DFT results

* LaY2C3O9F3 in Amm2: DFT (PBEsol) (remark: doubtful: the cell and its end members may not have kept one structure) mixing enthalpy with respect to P-62m LaCO<sub>3</sub>F and P-62m YCO<sub>3</sub>F 7.812 meV/atom